Relaxed structures from a DFT study of these cases:
- Si on As's site with added H near the interface of Al2O3 on As-terminated In0.5Ga0.5As(001)
- Si on As's site near the interface of Al2O3 on As-terminated In0.5Ga0.5As(001)

They can include metastable forms and reference structures, such as a clean host or a free molecule. Learned potentials proposed many of the starting structures, and made any amorphous part.

A periodic cell (Al58As55Ga24H5In24O81Si, charge -1, net moment 1 μB), relaxed in r2SCAN:
248
Lattice="11.849 0 0 0 11.7451 0 -0.5169 -0.4714 31.2563" pbc="T T T"
As 0.931 0.717 0.211
As 4.111 4.681 0.182
As 8.105 7.7 0.242
As 7.961 2.053 0.253
As 10.619 4.775 0.38
H 5.226 5.69 0.408
As 0.642 6.455 0.493
As 3.468 9.328 0.626
As 9.593 9.663 0.632
In 11.785 2.717 1.565
In 5.786 8.681 1.554
Ga 2.64 11.437 1.6
In 5.707 2.896 1.651
Ga 8.531 11.715 1.728
Ga 8.981 5.888 1.835
Ga 2.603 5.679 1.888
In 11.674 8.568 1.877
As 4.096 1.267 3
As 10.078 1.343 3.109
As 7.364 4.372 3.09
As 4.172 7.148 3.167
As 7.254 10.136 3.196
As 1.406 4.077 3.288
As 1.381 10.092 3.288
As 10.114 7.233 3.495
Ga 8.674 2.792 4.556
In 5.645 11.619 4.627
Ga 2.835 2.68 4.668
In 5.699 5.671 4.679
Ga 2.796 8.598 4.658
In 11.578 11.574 4.665
In 11.699 5.598 4.768
Ga 8.635 8.701 4.758
As 1.412 1.247 6.117
As 7.306 1.328 6.056
As 10.004 4.175 6.142
As 1.44 7.142 6.144
As 4.113 10.105 6.124
As 4.156 4.157 6.154
As 7.27 7.175 6.15
As 10.025 10.131 6.19
In 5.751 2.724 7.643
In 11.655 2.725 7.585
Ga 2.774 5.657 7.585
Ga 8.657 5.692 7.587
In 5.696 8.648 7.629
In 11.653 8.604 7.605
Ga 2.751 11.537 7.612
Ga 8.651 11.623 7.574
As 1.386 4.222 9.042
As 7.312 10.149 9.039
As 4.127 1.251 9.085
As 10.04 1.281 9.054
As 7.311 4.244 9.095
As 4.107 7.125 9.055
As 10.031 7.135 9.056
As 1.394 10.077 9.084
Ga 2.757 2.761 10.502
Ga 8.703 2.765 10.519
In 11.605 5.641 10.537
Ga 2.744 8.565 10.534
Ga 8.676 8.667 10.483
In 11.631 11.556 10.536
In 5.668 5.681 10.578
In 5.736 11.552 10.586
As 7.274 7.235 11.934
As 1.361 1.34 11.96
As 7.343 1.335 11.999
As 4.097 4.163 12.043
As 10.042 4.169 12.044
As 1.346 7.106 11.996
As 4.151 10.002 11.978
As 10.063 10.068 11.995
Ga 8.57 5.701 13.341
Ga 2.757 11.543 13.285
Ga 8.745 -0.125 13.414
Ga 2.668 5.612 13.473
In -0.213 8.587 13.502
In -0.189 2.736 13.589
In 5.79 2.78 13.562
In 5.717 8.582 13.586
As 4.098 1.203 14.767
As 9.921 7.085 14.841
As 1.42 10.179 14.794
Si 7.126 4.537 14.861
As 7.39 10.219 14.87
As 3.986 7.053 14.951
As 10.163 1.166 15.074
As 1.372 4.188 15.137
H 8.261 3.817 15.678
Ga 8.754 8.728 16.302
Ga 2.843 8.812 16.261
In 5.586 11.492 16.331
Ga 2.772 2.466 16.429
In 11.506 5.753 16.442
In 5.565 5.687 16.567
In -0.064 11.422 16.601
Ga 9.057 2.659 16.731
As 0.732 7.934 17.486
As 6.55 7.961 17.529
H 8.304 0.181 17.793
As 2.111 0.539 17.812
As 7.283 1.31 17.777
As 4.54 3.485 17.785
As 10.615 9.413 17.918
As 4.636 9.583 17.869
As 10.029 4.575 18.329
H 1.045 7.607 18.933
Al 3.013 3.994 19.451
O 9.635 -0.205 19.753
O 1.424 4.71 19.782
Al -0.148 3.803 19.906
O 6.908 5.927 19.853
Al 6.929 7.881 19.915
O 0.01 2.01 19.977
Al 8.665 5.756 20.013
Al 1.575 1.088 20.091
Al 7.484 1.766 20.191
O 6.954 9.66 20.183
O 4.555 0.406 20.317
O 8.773 7.535 20.431
Al 10.42 1.093 20.511
O 9.146 2.37 20.538
Al 8.355 10.704 20.516
O 3.841 5.198 20.574
Al 5.653 10.873 20.636
Al 4.524 2.035 20.705
O 2.739 2.534 20.678
O 6.14 2.844 20.705
Al 5.497 5.782 20.89
O 7.158 0.201 20.984
Al 2.151 5.878 21.061
O 5.469 7.551 21.098
O 1.143 -0.077 21.302
O 2.647 7.559 21.416
O 11.172 3.877 21.64
O 8.765 4.993 21.639
O 0.402 6.42 21.621
Al 9.859 8.286 21.676
O -0.29 8.928 21.853
O 9.147 9.914 21.89
Al 9.347 3.352 22.041
Al 4.159 8.357 22.012
O 4.749 10.076 22.016
O 10.509 0.786 22.294
O 6.255 5.165 22.424
Al 1.093 7.888 22.398
Al 0.665 10.437 22.382
O 4.44 2.693 22.479
Al 6.195 3.361 22.461
O 2.012 4.797 22.519
O 7.81 2.586 22.666
Al 2.73 3.214 22.707
Al 0.21 5.023 22.655
Al 7.939 5.937 22.941
O 9.311 7.199 23.005
O 1.948 9.433 23.043
Al 9.752 10.907 23.219
Al 11.428 1.895 23.344
O 1.26 2.454 23.308
Al 4.809 11.012 23.58
O 10.104 3.03 23.709
O 4.119 7.751 23.718
O 5.905 0.773 23.76
O 11.422 10.763 23.827
O 8.485 0.06 24.024
Al 7.482 1.515 24.031
O 3.545 0.546 24.114
O 1.249 7.329 24.097
O 7.109 7.108 24.228
O 6.125 3.176 24.317
O -0.392 5.202 24.336
Al 4.649 1.972 24.434
O 8.321 4.892 24.409
O 6.151 10.035 24.368
O 9.077 9.473 24.541
O 3.247 3.319 24.611
Al 8.829 7.753 24.635
Al 2.601 8.597 24.566
Al 5.413 7.213 24.781
O 3.785 9.999 24.849
Al 9.967 4.331 24.925
O -0.009 1.431 25.017
Al 7.731 10.477 24.962
Al 6.689 4.642 25.118
Al 1.553 2.418 25.203
O 5.133 5.508 25.268
Al 0.838 6.108 25.328
Al -0.114 -0.254 25.404
Al 3.036 -0.27 25.67
O 7.908 1.687 25.827
Al 3.618 4.636 25.802
O 2.499 5.927 25.939
O 1.373 10.761 25.93
O 9.59 6.988 25.964
Al 5.336 9.875 25.989
O 1.006 3.714 26.233
O 2.473 1.326 26.285
O 4.955 1.987 26.265
O 5.341 8.117 26.312
O 2.261 8.461 26.324
O 10.336 0.065 26.488
O 9.873 3.481 26.469
Al 9.54 1.692 26.612
O 7.124 10.277 26.597
Al 6.565 2.341 26.787
O 6.824 4.104 26.763
O 0.318 6.733 26.909
O 4.429 11.134 26.88
Al 10.605 7.569 27.249
O 11.164 9.268 27.266
Al 1.158 9.575 27.341
O 3.528 3.876 27.447
Al 3.517 2.055 27.539
Al 2.167 7.001 27.479
Al 1.126 3.678 27.972
Al 5.225 7.638 28.044
Al 10.644 10.842 27.995
O 3.855 6.547 28.249
Al 9.711 3.72 28.333
Al 7.709 10.032 28.259
O 9.395 1.944 28.385
Al 6.771 4.864 28.352
O 6.608 6.599 28.404
O 8.425 8.477 28.365
O 0.489 11.148 28.364
O 6.912 2.043 28.453
O 1.868 2.15 28.617
Al 4.767 11.236 28.647
O -0.471 4.12 28.681
O 1.702 5.32 28.689
O 1.788 8.463 28.661
O 9.066 11.127 28.722
O 8.479 4.932 28.756
O 10.361 6.772 28.836
O 4.72 9.176 28.779
O 4.47 1.356 28.902
Al 3.637 4.91 28.975
O 6.561 11.184 29.011
Al 8.455 6.87 29.092
Al 8.014 0.818 29.222
O 5.436 4.123 29.22
O 2.994 11.053 29.188
Al -0.061 5.75 29.341
Al 1.57 0.475 29.352
Al 3.077 9.288 29.587
Al 5.673 2.379 29.726
H 9.52 9.395 30.464

A periodic cell (Al58As55Ga24H5In24O81Si, charge -2), relaxed in r2SCAN:
248
Lattice="11.849 0 0 0 11.7451 0 -0.5169 -0.4714 31.2563" pbc="T T T"
As 3.927 4.661 0.035
As 1.004 0.602 0.269
As 8.199 7.618 0.298
As 8.788 1.663 0.414
As 10.652 4.7 0.408
H 5.223 5.359 0.39
As 0.635 6.395 0.496
As 3.59 9.353 0.607
As 9.743 9.518 0.677
In 6.347 2.531 1.181
In 5.899 8.642 1.533
In 11.698 2.556 1.555
Ga 2.837 11.48 1.622
Ga 2.635 5.629 1.82
Ga 9.068 5.786 1.91
In -0.024 8.506 1.904
Ga 8.863 11.539 1.89
As 4.394 1.321 2.864
As 7.467 4.184 3.018
As 4.257 7.086 3.117
As 1.465 3.984 3.222
As 7.375 10.055 3.241
As 1.543 10.059 3.288
As 10.277 1.221 3.378
As 10.237 7.176 3.519
Ga 3.023 2.656 4.531
Ga 8.79 2.74 4.612
In 5.824 5.567 4.556
Ga 2.931 8.546 4.642
In 5.743 11.602 4.574
In -0.019 5.517 4.746
Ga 8.742 8.625 4.774
In -0.036 11.468 4.816
As 1.635 1.245 6.128
As 7.397 1.262 6.087
As 4.273 4.129 6.11
As 1.548 7.096 6.136
As 7.354 7.084 6.122
As 4.24 10.078 6.119
As 10.115 4.161 6.181
As 10.13 10.052 6.232
In -0.061 2.677 7.545
Ga 2.897 5.618 7.546
In 5.84 2.693 7.614
Ga 8.753 5.673 7.594
In -0.088 8.539 7.612
In 5.814 8.6 7.59
Ga 2.902 11.515 7.62
Ga 8.756 11.568 7.582
As 10.144 1.258 9.043
As 1.506 4.189 9.024
As 4.208 7.105 9.044
As 4.241 1.241 9.121
As 7.395 4.213 9.091
As 10.109 7.126 9.093
As 1.496 10.055 9.078
As 7.401 10.101 9.064
Ga 2.844 2.74 10.507
Ga 8.792 2.739 10.495
In -0.131 5.615 10.485
Ga 2.844 8.549 10.509
Ga 8.756 8.649 10.528
In -0.124 11.534 10.514
In 5.765 5.667 10.556
In 5.848 11.544 10.596
As 1.437 1.323 11.968
As 7.408 1.371 12.033
As 10.168 4.142 11.994
As 4.158 4.189 12.044
As 1.409 7.112 11.97
As 7.377 7.166 11.981
As 4.241 9.991 11.978
As 10.121 10.119 12.026
Ga 8.73 5.622 13.338
Ga 2.84 11.534 13.271
Ga 2.683 5.604 13.447
Ga 8.809 -0.062 13.462
In -0.145 8.601 13.466
In -0.137 2.71 13.577
In 5.821 2.839 13.58
In 5.829 8.589 13.561
As 4.155 1.21 14.762
As 10.009 7.093 14.823
As 1.438 10.223 14.776
Si 7.515 4.275 14.911
As 3.985 7.126 14.869
As 7.446 10.238 14.886
As 1.386 4.203 15.126
As 10.155 1.282 15.154
H 6.894 5.361 15.802
Ga 2.848 8.867 16.238
In 5.649 -0.216 16.347
Ga 8.838 8.738 16.263
Ga 2.766 2.47 16.369
Ga 8.731 2.894 16.456
In 11.52 5.749 16.474
In -0.074 11.46 16.582
In 5.179 5.858 16.783
As 0.769 7.941 17.485
As 6.544 7.999 17.523
As 4.534 3.513 17.73
H 8.395 0.276 17.799
As 2.11 0.548 17.781
As 7.326 1.35 17.774
As 10.653 9.421 17.915
As 4.634 9.627 17.854
As 9.957 4.535 18.268
H 1.105 7.663 18.939
Al 2.981 3.977 19.424
O 1.382 4.701 19.736
O 9.607 -0.215 19.753
O 6.855 5.935 19.834
O -0.038 2.007 19.945
Al -0.198 3.795 19.865
Al 6.889 7.889 19.913
Al 8.612 5.753 19.994
Al 1.532 1.09 20.052
Al 7.419 1.783 20.198
O 6.919 9.664 20.19
O 4.511 0.39 20.331
O 8.739 7.536 20.409
Al 10.371 1.102 20.505
O 9.085 2.375 20.536
O 2.722 2.509 20.541
O 3.791 5.212 20.523
Al 8.316 10.716 20.52
O 6.049 2.824 20.718
Al 5.618 10.868 20.654
Al 4.444 1.997 20.792
Al 5.442 5.794 20.874
O 7.115 0.209 20.973
Al 2.098 5.894 21.01
O 5.418 7.563 21.08
O 1.09 -0.061 21.28
O 2.604 7.574 21.379
O 11.115 3.901 21.595
O 8.706 5.011 21.632
O 0.35 6.444 21.555
Al 9.804 8.3 21.673
O -0.347 8.947 21.823
O 9.09 9.929 21.899
Al 9.283 3.365 22.034
Al 4.109 8.368 22.009
O 4.71 10.082 22.027
O 10.463 0.81 22.284
O 6.188 5.175 22.399
Al 1.047 7.912 22.351
Al 0.593 10.461 22.371
O 4.341 2.742 22.485
Al 6.126 3.377 22.47
O 1.956 4.848 22.49
Al 0.14 5.059 22.61
O 7.745 2.607 22.674
Al 2.692 3.32 22.852
Al 7.868 5.95 22.949
O 9.248 7.223 22.999
O 1.892 9.456 23.007
Al 11.376 1.923 23.328
O 1.202 2.525 23.313
Al 9.665 10.918 23.251
Al 4.745 11.039 23.591
O 10.052 3.06 23.684
O 4.059 7.756 23.705
O 5.83 0.817 23.752
O 11.349 10.77 23.82
O 1.19 7.348 24.039
O 8.425 0.126 24.053
O 3.487 0.584 24.124
Al 7.391 1.571 24.083
O 7.036 7.152 24.175
O 6.062 3.192 24.313
O 11.373 5.243 24.282
O 8.244 4.908 24.419
O 6.091 10.097 24.383
Al 4.595 1.994 24.505
Al 2.53 8.618 24.549
O 8.987 9.528 24.529
O 3.199 3.378 24.645
Al 8.736 7.804 24.617
Al 5.355 7.217 24.772
O 3.712 10.022 24.833
Al 9.909 4.347 24.915
O -0.06 1.436 24.981
Al 7.66 10.543 25.003
Al 1.448 2.448 25.219
Al 6.642 4.607 25.185
O 5.104 5.516 25.301
Al 0.766 6.138 25.277
Al -0.194 -0.235 25.402
Al 2.963 -0.24 25.671
Al 3.558 4.695 25.849
O 7.754 1.674 25.915
O 2.426 5.974 25.883
O 1.303 10.806 25.927
O 9.465 7.05 25.964
Al 5.266 9.898 25.999
O 0.884 3.771 26.192
O 2.402 1.372 26.262
O 4.885 2.074 26.32
O 5.287 8.138 26.28
O 2.168 8.506 26.299
O 9.783 3.489 26.447
O 10.252 0.11 26.467
Al 9.416 1.709 26.641
O 7.04 10.293 26.62
O 6.791 4.083 26.823
O 0.222 6.8 26.81
O 4.37 11.189 26.848
Al 6.471 2.332 26.995
Al 10.531 7.607 27.219
O 11.079 9.313 27.232
Al 1.077 9.626 27.342
O 3.33 3.933 27.468
Al 2.057 7.045 27.452
Al 3.375 2.116 27.557
Al 1.058 3.758 27.941
Al 5.161 7.67 28.017
Al 10.546 10.873 27.98
O 3.762 6.614 28.164
Al 9.631 3.753 28.341
Al 7.609 10.078 28.297
O 9.268 1.997 28.382
Al 6.696 4.904 28.39
O 6.54 6.642 28.406
O 8.326 8.526 28.421
O 0.386 11.193 28.35
O 1.724 2.182 28.585
O 1.565 5.452 28.614
O 1.705 8.507 28.645
Al 4.675 11.302 28.631
O 6.776 2.126 28.706
O 11.299 4.168 28.654
O 4.657 9.221 28.712
O 8.972 11.167 28.677
O 8.415 4.978 28.775
O 10.304 6.82 28.811
O 4.332 1.399 28.865
Al 3.522 5.04 29.005
O 6.46 11.248 29.03
O 5.277 4.235 29.14
Al 8.398 6.91 29.114
O 2.9 11.067 29.129
Al 7.94 0.842 29.337
Al 1.479 0.499 29.357
Al -0.15 5.786 29.366
Al 3.025 9.311 29.559
Al 5.339 2.534 29.846
H 9.576 9.368 30.505

A periodic cell (Al58As55Ga24H5In24O81Si), relaxed in HSE06:
248
Lattice="11.849 0 0 0 11.7451 0 -0.5169 -0.4714 31.2563" pbc="T T T"
As 0.924 0.735 0.219
As 7.954 2.076 0.241
As 4.151 4.714 0.201
As 8.117 7.746 0.266
As 10.653 4.83 0.392
H 5.255 5.743 0.396
As 0.661 6.497 0.494
As 3.458 9.339 0.637
As 9.596 9.692 0.647
In 11.804 2.755 1.559
In 5.787 8.726 1.554
Ga 2.651 11.47 1.596
Ga 8.523 0.003 1.747
In 5.716 2.937 1.679
Ga 2.624 5.716 1.892
Ga 9.005 5.931 1.851
In 11.69 8.607 1.88
As 4.109 1.302 3.006
As 10.089 1.387 3.102
As 7.383 4.412 3.098
As 4.189 7.191 3.17
As 7.247 10.174 3.203
As 1.412 4.118 3.287
As 1.391 10.133 3.29
As 10.138 7.279 3.504
Ga 8.689 2.831 4.569
In 5.655 11.665 4.638
Ga 2.844 2.723 4.668
In 5.719 5.719 4.678
Ga 2.807 8.64 4.664
In 11.589 11.618 4.659
In 11.719 5.643 4.772
Ga 8.65 8.748 4.76
As 1.414 1.293 6.119
As 7.317 1.365 6.07
As 4.18 4.202 6.145
As 4.126 10.153 6.134
As 10.022 4.23 6.151
As 1.451 7.187 6.155
As 7.278 7.228 6.155
As 10.042 10.181 6.19
Ga 8.667 -0.087 7.589
In 5.765 2.774 7.642
In 11.667 2.774 7.59
Ga 2.803 5.701 7.58
Ga 8.667 5.75 7.596
In 5.715 8.706 7.639
In 11.666 8.659 7.604
Ga 2.759 11.588 7.619
As 1.414 4.266 9.035
As 4.147 1.303 9.092
As 10.056 1.328 9.059
As 7.32 4.291 9.096
As 4.133 7.176 9.057
As 10.041 7.208 9.067
As 1.4 10.128 9.093
As 7.322 10.194 9.075
In 11.644 -0.135 10.541
Ga 2.772 2.807 10.512
Ga 8.713 2.809 10.519
In 11.641 5.708 10.499
Ga 2.768 8.619 10.529
Ga 8.683 8.716 10.535
In 5.759 -0.118 10.608
In 5.695 5.74 10.575
As 1.379 1.381 11.973
As 7.332 1.433 12.043
As 4.106 4.243 12.043
As 10.116 4.206 11.991
As 1.344 7.179 11.984
As 7.316 7.226 11.985
As 4.187 10.047 11.98
As 10.062 10.168 12.032
Ga 2.791 -0.154 13.282
Ga 8.677 5.676 13.346
Ga 8.745 -0.014 13.471
Ga 2.634 5.662 13.455
In -0.199 8.664 13.495
In -0.185 2.775 13.581
In 5.761 2.901 13.602
In 5.773 8.644 13.574
As 4.12 1.252 14.775
As 9.971 7.131 14.832
As 1.408 10.267 14.791
Si 7.475 4.317 14.928
As 3.953 7.168 14.883
As 7.389 10.278 14.897
As 10.13 1.32 15.14
As 1.349 4.254 15.126
H 6.886 5.419 15.817
Ga 8.796 8.777 16.263
Ga 2.817 8.907 16.265
In 5.609 -0.174 16.371
Ga 2.733 2.523 16.375
Ga 8.719 2.925 16.462
In 11.493 5.792 16.478
In -0.092 -0.234 16.589
In 5.147 5.874 16.785
As 0.724 7.986 17.478
As 6.515 8.011 17.526
As 4.544 3.51 17.722
H 8.405 0.277 17.762
As 2.118 0.576 17.777
As 7.336 1.352 17.769
As 10.624 9.47 17.895
As 4.636 9.645 17.871
As 10 4.503 18.263
H 1.054 7.702 18.929
Al 3.019 3.936 19.457
O 9.611 -0.231 19.756
O 1.425 4.659 19.764
O 6.888 5.906 19.83
Al -0.156 3.754 19.878
Al 6.916 7.852 19.911
O 0.002 1.967 19.975
Al 8.644 5.718 19.98
Al 1.57 1.049 20.078
Al 7.466 1.744 20.196
O 6.947 9.623 20.197
O 4.519 0.344 20.335
O 8.776 7.495 20.402
Al 10.405 1.062 20.511
O 9.133 2.342 20.533
Al 8.337 10.68 20.521
O 2.766 2.487 20.641
O 3.838 5.162 20.556
Al 5.634 10.822 20.633
O 6.088 2.784 20.721
Al 4.5 1.943 20.809
Al 5.487 5.753 20.883
O 7.128 0.17 20.958
Al 2.145 5.839 21.047
O 5.459 7.516 21.097
O 1.133 -0.123 21.281
O 2.646 7.518 21.41
O 11.16 3.865 21.607
O 8.751 4.965 21.61
O 0.406 6.383 21.604
Al 9.84 8.254 21.665
O -0.305 8.884 21.848
O 9.139 9.883 21.883
Al 9.343 3.329 22.025
Al 4.149 8.321 22.018
O 4.744 10.036 22.026
O 10.506 0.753 22.29
O 6.249 5.128 22.408
Al 1.09 7.851 22.387
Al 0.647 10.399 22.368
O 4.415 2.658 22.519
Al 6.187 3.329 22.47
O 2.007 4.769 22.509
Al 0.205 4.988 22.64
O 7.801 2.557 22.655
Al 2.727 3.213 22.78
Al 7.931 5.896 22.927
O 9.273 7.173 22.988
O 1.934 9.397 23.028
Al 9.737 10.858 23.227
Al 11.423 1.858 23.337
O 1.251 2.437 23.316
Al 4.8 10.978 23.589
O 10.109 3.006 23.683
O 4.107 7.723 23.722
O 5.899 0.75 23.758
O 11.411 10.728 23.821
O 8.474 0.026 24.022
Al 7.479 1.487 24.025
O 3.548 0.515 24.126
O 1.243 7.298 24.086
O 7.089 7.045 24.242
O 6.124 3.155 24.32
O -0.392 5.172 24.325
O 8.323 4.857 24.391
O 6.134 10.01 24.379
Al 4.647 1.939 24.45
O 9.047 9.44 24.524
O 3.232 3.298 24.628
Al 8.807 7.719 24.627
Al 2.583 8.57 24.56
Al 5.392 7.182 24.79
Al 9.968 4.295 24.907
O 3.769 9.968 24.852
O -0.014 1.394 25.006
Al 7.714 10.45 24.963
Al 6.684 4.638 25.107
Al 1.534 2.382 25.219
O 5.112 5.477 25.267
Al 0.824 6.096 25.325
Al -0.123 -0.288 25.4
Al 3.029 -0.3 25.676
O 7.904 1.668 25.814
Al 3.602 4.613 25.819
O 2.478 5.898 25.945
O 1.363 10.738 25.935
O 9.584 6.98 25.955
Al 5.324 9.843 25.998
O 0.995 3.675 26.246
O 2.471 1.298 26.287
O 4.949 1.975 26.269
O 5.331 8.086 26.32
O 2.232 8.432 26.313
O 10.335 0.049 26.488
O 9.867 3.454 26.454
Al 9.53 1.669 26.611
O 7.114 10.246 26.598
Al 6.563 2.338 26.766
O 6.823 4.101 26.754
O 0.304 6.71 26.91
O 4.423 11.107 26.879
Al 10.593 7.55 27.247
O 11.152 9.249 27.266
Al 1.144 9.55 27.34
Al 3.506 2.032 27.543
O 3.515 3.852 27.457
Al 2.153 6.981 27.477
Al 1.119 3.654 27.981
Al 10.639 10.823 27.992
Al 5.212 7.613 28.054
Al 9.701 3.706 28.314
O 3.84 6.522 28.25
Al 7.701 10.013 28.259
O 9.384 1.932 28.377
O 6.908 2.02 28.427
Al 6.764 4.846 28.352
O 6.595 6.58 28.432
O 8.415 8.461 28.376
O 0.479 11.119 28.374
O 1.865 2.125 28.62
Al 4.761 11.215 28.644
O 11.365 4.098 28.679
O 1.691 5.288 28.703
O 1.789 8.445 28.653
O 9.058 11.113 28.713
O 8.47 4.912 28.76
O 10.348 6.752 28.833
O 4.714 9.153 28.782
O 4.465 1.333 28.901
Al 3.623 4.888 28.979
O 6.556 11.167 29.01
Al 8.448 6.859 29.103
Al 8.004 0.801 29.207
O 5.434 4.093 29.215
O 2.991 11.035 29.188
Al -0.08 5.726 29.346
Al 1.563 0.452 29.351
Al 3.07 9.273 29.584
Al 5.679 2.352 29.7
H 9.494 9.433 30.474

A periodic cell (Al58As55Ga24H5In24O81Si, charge -1, net moment 1 μB), relaxed in HSE06:
248
Lattice="11.849 0 0 0 11.7451 0 -0.5169 -0.4714 31.2563" pbc="T T T"
As 0.937 0.725 0.221
As 7.956 2.076 0.234
As 4.151 4.695 0.186
As 8.122 7.728 0.266
As 10.651 4.796 0.38
H 5.253 5.722 0.393
As 0.655 6.469 0.481
As 3.468 9.322 0.632
As 9.602 9.675 0.648
In 11.808 2.734 1.568
In 5.792 8.703 1.562
Ga 2.658 11.447 1.601
Ga 8.528 -0.014 1.746
In 5.718 2.915 1.677
Ga 9.008 5.901 1.846
Ga 2.623 5.69 1.884
In 11.694 8.577 1.88
As 4.118 1.274 3.008
As 10.094 1.359 3.107
As 7.385 4.385 3.101
As 4.193 7.159 3.168
As 7.26 10.148 3.206
As 1.42 4.094 3.291
As 1.395 10.103 3.29
As 10.147 7.244 3.501
Ga 8.692 2.799 4.578
In 5.663 11.634 4.647
Ga 2.851 2.692 4.676
In 5.718 5.686 4.688
Ga 2.811 8.608 4.669
In 11.593 11.582 4.669
In 11.725 5.613 4.784
Ga 8.662 8.709 4.767
As 1.424 1.256 6.121
As 7.327 1.331 6.079
As 4.136 10.114 6.136
As 4.186 4.162 6.159
As 10.033 4.189 6.157
As 1.461 7.152 6.165
As 7.294 7.182 6.156
As 10.054 10.138 6.2
In 11.68 2.733 7.604
Ga 2.805 5.662 7.603
Ga 8.674 5.697 7.617
In 11.677 8.616 7.631
In 5.733 8.663 7.639
Ga 2.768 11.547 7.631
Ga 8.677 11.617 7.604
In 5.774 2.734 7.664
As 4.157 1.256 9.103
As 10.073 1.282 9.068
As 1.411 4.227 9.058
As 7.34 4.232 9.123
As 4.171 7.122 9.055
As 10.049 7.156 9.08
As 1.418 10.084 9.108
As 7.33 10.149 9.078
Ga 2.785 2.767 10.53
In 11.615 5.642 10.549
Ga 2.814 8.57 10.527
Ga 8.685 8.664 10.549
Ga 8.732 2.739 10.564
In 5.712 5.683 10.609
In 5.766 11.572 10.627
In 11.654 11.566 10.567
As 1.406 7.103 11.943
As 1.391 1.344 11.986
As 7.323 7.186 12.007
As 4.21 9.992 12.006
As 10.063 10.111 12.035
As 7.354 1.339 12.07
As 4.146 4.161 12.066
As 10.078 4.158 12.06
Ga 2.824 -0.181 13.294
Ga 8.62 5.638 13.448
In -0.115 8.622 13.41
Ga 8.725 -0.128 13.543
Ga 2.683 5.607 13.464
In -0.177 2.724 13.618
In 5.858 2.857 13.649
In 5.774 8.566 13.63
As 10.152 7.042 14.737
As 4.191 1.185 14.789
As 1.392 10.255 14.756
As 3.98 7.064 14.928
As 7.458 10.102 15.01
As 1.422 4.156 15.146
Si 7.315 4.439 15.093
As 10.105 1.28 15.159
Ga 2.758 8.826 16.182
Ga 9.06 8.598 16.263
Ga 2.807 2.416 16.423
Ga 8.629 2.913 16.409
In 5.635 11.44 16.394
In 5.499 5.611 16.535
In 11.554 5.697 16.474
In -0.087 11.477 16.6
H 7.933 7.795 17.129
As 0.78 7.9 17.46
As 5.953 7.926 17.733
H 8.445 0.267 17.754
As 2.098 0.518 17.811
As 7.333 1.295 17.766
As 4.542 3.419 17.829
As 10.75 9.412 17.913
As 4.301 9.726 17.902
As 9.976 4.501 18.261
H 1.22 7.654 18.889
Al 2.981 3.985 19.446
O 9.62 -0.233 19.753
O 1.394 4.698 19.772
O 6.884 5.941 19.85
Al -0.182 3.775 19.873
O -0.006 1.984 19.978
Al 8.641 5.754 19.965
Al 6.867 7.886 19.952
Al 1.56 1.068 20.093
Al 7.481 1.758 20.173
O 6.915 9.671 20.182
O 4.546 0.412 20.329
O 8.748 7.54 20.395
Al 10.405 1.067 20.505
O 9.14 2.348 20.536
Al 8.33 10.699 20.512
O 3.818 5.196 20.561
Al 4.52 2.053 20.658
O 2.719 2.527 20.692
O 6.146 2.836 20.696
Al 5.641 10.892 20.672
Al 5.475 5.776 20.887
O 7.149 0.202 20.988
Al 2.131 5.869 21.056
O 5.464 7.533 21.178
O 1.12 -0.097 21.304
O 2.631 7.547 21.429
O 11.154 3.875 21.612
O 8.755 4.989 21.599
O 0.393 6.405 21.624
Al 9.823 8.279 21.66
O -0.321 8.905 21.86
O 9.118 9.904 21.885
Al 9.338 3.35 22.018
Al 4.132 8.353 22.036
O 4.728 10.075 22.031
O 10.497 0.755 22.289
O 6.249 5.143 22.412
Al 1.072 7.871 22.403
Al 0.632 10.417 22.377
O 4.437 2.689 22.461
Al 6.188 3.341 22.451
O 2.002 4.778 22.504
Al 0.206 4.993 22.64
O 7.806 2.582 22.665
Al 2.719 3.19 22.66
Al 7.925 5.91 22.912
O 9.254 7.196 22.983
O 1.919 9.419 23.042
Al 9.729 10.888 23.217
Al 11.425 1.871 23.32
O 1.249 2.449 23.288
Al 4.788 11.01 23.592
O 10.109 3.014 23.679
O 4.088 7.752 23.739
O 5.892 0.769 23.764
O 11.396 10.741 23.831
O 8.466 0.042 24.028
Al 7.473 1.506 24.021
O 3.537 0.542 24.119
O 1.229 7.321 24.103
O 6.119 3.174 24.313
O -0.397 5.185 24.325
O 7.078 7.047 24.258
Al 4.637 1.973 24.423
O 8.326 4.875 24.38
O 6.121 10.027 24.376
O 9.033 9.45 24.528
O 3.231 3.306 24.595
Al 8.794 7.73 24.626
Al 2.571 8.593 24.568
Al 5.378 7.197 24.791
Al 9.964 4.303 24.895
O 3.758 9.996 24.856
O -0.002 1.416 24.99
Al 7.703 10.464 24.958
Al 6.676 4.667 25.082
Al 1.553 2.41 25.179
O 5.098 5.492 25.259
Al 0.821 6.099 25.328
Al -0.122 -0.259 25.395
Al 3.022 -0.271 25.672
O 7.901 1.689 25.812
Al 3.587 4.619 25.791
O 2.48 5.92 25.944
O 1.358 10.759 25.939
O 9.58 7.002 25.958
Al 5.312 9.863 25.994
O 1.009 3.701 26.22
O 2.462 1.323 26.279
O 4.941 1.997 26.256
O 5.321 8.106 26.32
O 2.231 8.455 26.323
O 9.867 3.471 26.448
O 10.341 0.076 26.488
Al 9.524 1.689 26.605
O 7.103 10.263 26.595
Al 6.555 2.367 26.748
O 6.821 4.128 26.734
O 0.304 6.72 26.916
O 4.415 11.13 26.879
Al 10.594 7.567 27.242
O 11.15 9.267 27.271
Al 1.142 9.571 27.344
O 3.507 3.87 27.443
Al 3.508 2.05 27.527
Al 2.156 7 27.474
Al 1.127 3.67 27.958
Al 10.637 10.845 27.987
Al 5.212 7.633 28.051
Al 9.702 3.724 28.307
Al 6.765 4.866 28.333
O 3.84 6.543 28.254
Al 7.694 10.034 28.254
O 6.902 2.046 28.413
O 9.38 1.952 28.373
O 6.595 6.598 28.424
O 8.403 8.482 28.387
O 0.477 11.138 28.377
O 1.86 2.142 28.613
Al 4.758 11.237 28.639
O 11.369 4.117 28.657
O 8.47 4.93 28.749
O 1.695 5.303 28.694
O 1.786 8.463 28.658
O 9.053 11.133 28.704
O 10.346 6.77 28.829
O 4.715 9.173 28.781
O 4.46 1.354 28.893
Al 3.624 4.901 28.965
O 6.552 11.191 29.004
Al 8.444 6.874 29.098
Al 7.998 0.824 29.194
O 5.433 4.115 29.2
O 2.992 11.051 29.194
Al 1.565 0.471 29.35
Al -0.074 5.744 29.322
Al 3.073 9.287 29.586
Al 5.676 2.374 29.689
H 9.501 9.415 30.475
